First-principles data

When Be on Al's site next to Li on Al's site in wurtzite AlN (P63mc) (charge -1, spin 1, about C1 symmetry, nucleus: N with 1 Be at 1.78 Å, 2 Al at 1.89 to 1.91 Å and 1 Li at 2.18 Å, with the most spin) is calculated with r2SCAN on HSE06 geometries, the ¹⁴N quadrupole coupling constant e²qQ/h is 5.42 MHz and the net spin within the atom's Voronoi cell is 0.743 electrons.

When the Mn_Si defect in sinoite (Si2N2O) (charge 0, spin 3/2, about C1 symmetry, nucleus: N with 2 Si at 1.71 to 1.72 Å and 1 Mn at 1.82 Å, 1.82 Å from the atom with the most spin) is calculated with r2SCAN on HSE06 geometries, the ¹⁴N quadrupole coupling constant e²qQ/h is -2.39 MHz and the net spin within the atom's Voronoi cell is 0.034 electrons.